Computed values

Crystal & Space group & Method & Result \\
\hline
Al$_2$AuBa$_2$ & C2/c & r2SCAN meta-GGA & mean Bader atomic volume of barium 31.4 Å^3; mean Bader atomic volume of gold 41.5 Å^3; mean Bader atomic volume of aluminum 25.2 Å^3 \\
Cu(NO$_3$)$_2$·6H$_2$O & P-1 & r2SCAN+U+rVV10 & mean Bader atomic volume of nitrogen 5.5 Å^3; mean Bader atomic volume of hydrogen 1.7 Å^3; mean Bader atomic volume of copper 9.1 Å^3; mean Bader atomic volume of oxygen 15.1 Å^3 \\
CCo$_2$ScSi & Cmcm & r2SCAN meta-GGA & mean Bader atomic volume of scandium 9.9 Å^3; mean Bader atomic volume of cobalt 12.2 Å^3; mean Bader atomic volume of silicon 13.0 Å^3; mean Bader atomic volume of carbon 12.0 Å^3 \\
CuOSbTe & Pbcm & r2SCAN meta-GGA & mean Bader atomic volume of copper 14.5 Å^3; mean Bader atomic volume of antimony 20.5 Å^3; mean Bader atomic volume of oxygen 13.7 Å^3; mean Bader atomic volume of tellurium 31.1 Å^3 \\
C11H13N5 & P-1 & r2SCAN+rVV10 & mean Bader atomic volume of carbon 9.6 Å^3; mean Bader atomic volume of hydrogen 6.0 Å^3; mean Bader atomic volume of nitrogen 16.3 Å^3 \\
CaO$_6$PtTe & P-31c & r2SCAN meta-GGA & mean Bader atomic volume of calcium 12.3 Å^3; mean Bader atomic volume of platinum 12.7 Å^3; mean Bader atomic volume of tellurium 8.8 Å^3; mean Bader atomic volume of oxygen 14.0 Å^3 \\
CaCuIn$_2$ & Cmcm & r2SCAN meta-GGA & mean Bader atomic volume of calcium 14.7 Å^3; mean Bader atomic volume of copper 19.3 Å^3; mean Bader atomic volume of indium 27.2 Å^3 \\
F$_8$Mn$_4$O & Cc & r2SCAN+U & mean Bader atomic volume of manganese 9.5 Å^3; mean Bader atomic volume of oxygen 14.2 Å^3; mean Bader atomic volume of fluorine 15.0 Å^3 \\
Ba2GdFeO6 & Fm-3m & r2SCAN+U & mean Bader atomic volume of barium 21.9 Å^3; mean Bader atomic volume of gadolinium 13.5 Å^3; mean Bader atomic volume of iron 6.3 Å^3; mean Bader atomic volume of oxygen 12.8 Å^3 \\
AsN$_4$Sr$_8$ & F-43m & r2SCAN+rVV10 & mean Bader atomic volume of strontium 23.5 Å^3; mean Bader atomic volume of arsenic 59.2 Å^3; mean Bader atomic volume of nitrogen 24.7 Å^3 \\
Ge$_3$RuSr & I4mm & r2SCAN meta-GGA & mean Bader atomic volume of strontium 18.1 Å^3; mean Bader atomic volume of ruthenium 21.4 Å^3; mean Bader atomic volume of germanium 20.7 Å^3 \\
AsLa$_6$Sb$_5$ & C2/m & r2SCAN+rVV10 & mean Bader atomic volume of lanthanum 24.3 Å^3; mean Bader atomic volume of antimony 44.5 Å^3; mean Bader atomic volume of arsenic 38.6 Å^3 \\
Zr4NbAl3 & I4/mcm & r2SCAN meta-GGA & mean Bader atomic volume of zirconium 17.9 Å^3; mean Bader atomic volume of niobium 20.8 Å^3; mean Bader atomic volume of aluminum 22.3 Å^3 \\
CdF$_6$Pd & R-3 & r2SCAN meta-GGA & mean Bader atomic volume of cadmium 14.2 Å^3; mean Bader atomic volume of palladium 10.3 Å^3; mean Bader atomic volume of fluorine 13.9 Å^3 \\
ordered Hf$_{1.5}$Ti$_{0.5}$InC & P3m1 & r2SCAN meta-GGA & mean Bader atomic volume of hafnium 14.1 Å^3; mean Bader atomic volume of titanium 10.6 Å^3; mean Bader atomic volume of indium 27.3 Å^3; mean Bader atomic volume of carbon 14.1 Å^3 \\
Ir$_2$La$_6$NPt & P2$_1$/c & r2SCAN meta-GGA & mean Bader atomic volume of lanthanum 24.8 Å^3; mean Bader atomic volume of iridium 36.0 Å^3; mean Bader atomic volume of platinum 31.9 Å^3; mean Bader atomic volume of nitrogen 16.3 Å^3 \\